DFT results

| crystal | symmetry | system | method | result |
|---|---|---|---|---|
| Sc2InS(10-11) | P6_3/mmc | - | r2SCAN+rVV10 | vacuum work function 3.73 eV |
| galena (PbS) | Fm-3m | H_{i} defect | the study of a defect in HSE06 (with r2SCAN+rVV10's lattice and size correction) | HSE06 defect formation energy of interstitial hydrogen in the +1 charge state (Fermi level at the VBM, H2 gas reservoir) 1.07 eV |